First-principles data

We ran r2SCAN meta-GGA on YIr$_{2}$P (#141) and found that its formation enthalpy is -1.10 eV/atom.

We ran r2SCAN+rVV10 on TlLuS$_{2}$ (#194) and found that its formation enthalpy is -1.69 eV/atom.

When Sc$_{2}$GaC (#15) is calculated with r2SCAN meta-GGA, the formation enthalpy is -0.62 eV/atom.

When Rb$_{2}$Yb$_{2}$SbAs (#99) is calculated with r2SCAN+rVV10, the formation enthalpy is -0.95 eV/atom.

When Ta5Nb2V (Pbam) is calculated with r2SCAN meta-GGA, the formation enthalpy is 0.01 eV/atom.

We ran r2SCAN meta-GGA on Mg3Ti2TaN6 (C2/m) and found that its formation enthalpy is -1.49 eV/atom.

We ran r2SCAN meta-GGA on Hf$_{2}$ZnIn (#123) and found that its formation enthalpy is -0.21 eV/atom.

When Ti$_{2}$Rh$_{3}$Al (#164) is calculated with r2SCAN meta-GGA, the formation enthalpy is -0.96 eV/atom.

When Ba3CaLa2Cu6O13 (Cm) is calculated with r2SCAN meta-GGA, the formation enthalpy is -2.06 eV/atom.

We ran r2SCAN meta-GGA on Pd$_{5}$Au$_{6}$Zn (#71) and found that its formation enthalpy is -0.18 eV/atom.

We ran r2SCAN+rVV10 on Cs$_{2}$NbOCl$_{5}$ (#107) and found that its formation enthalpy is -2.21 eV/atom.

We ran r2SCAN meta-GGA on PrFe$_{2}$Si$_{2}$ (#139) and found that its formation enthalpy is -0.50 eV/atom.

We ran r2SCAN meta-GGA on V$_{5}$RhSi$_{2}$ (#115) and found that its formation enthalpy is -0.61 eV/atom.

When VMnFe$_{4}$Si$_{2}$ (#166) is calculated with r2SCAN meta-GGA, the formation enthalpy is -0.28 eV/atom.

When Li$_{3}$Cd$_{2}$PtO$_{6}$ (#12) is calculated with r2SCAN meta-GGA, the formation enthalpy is -1.38 eV/atom.

When GaAm$_{3}$O$_{6}$ (#36) is calculated with r2SCAN meta-GGA, the formation enthalpy is -2.96 eV/atom.